[DFT (PBE)] orthorhombic TaVO4 (tantalum vanadium oxide) (No. 65), biaxial ε∥ = -0.8%, (001) plane: magnetic moment = 0.33 μB/atom
[DFT (r2SCAN)] tetragonal BaMnSb2 (barium manganese antimonide) (No. 119), at 8 GPa: magnetic moment = 0.00 μB/atom
[DFT (PBE)] tetragonal Fe-Pd-Au compound FePd6Au (No. 123): magnetic moment = 0.61 μB/atom
[PBE+D3(BJ)] Sr3Fe2O5Cl2 (I4/mmm): magnetic moment = 0.64 μB/atom
[DFT (PBEsol)] rhombohedral ErNbO2 (erbium niobium oxide) (No. 166): magnetic moment = 0.61 μB/atom
[DFT (PBEsol)] tetragonal Ba2FeNbO6 (barium iron niobium oxide) (No. 123), biaxial ε∥ = +1.6%, (110) plane: magnetic moment = 0.41 μB/atom
[WC] MnCoPtNi (Pmmm), -2.25% biaxial strain in the (100) plane: magnetic moment = 1.07 μB/atom
[DFT (PBE)] tetragonal Fe6AlAsN2 (No. 121): magnetic moment = 0.45 μB/atom
[DFT (PBE)] monoclinic Ni-Cu-Al compound Ni2Cu3Al (No. 6), ε_biax = +2.4% in the (001) plane, all other strains zero: magnetic moment = 0.10 μB/atom
[DFT (PBE)] Fe2Co21B6 (Fm-3m): magnetic moment = 1.01 μB/atom
[DFT (PBEsol)] half-Heusler ErNiSb, biaxial ε∥ = -1.5%, (001) plane: magnetic moment = 0.95 μB/atom
[revTPSS] MnSbO3 (R3m), -1% biaxial strain in the (0001) plane: magnetic moment = 0.80 μB/atom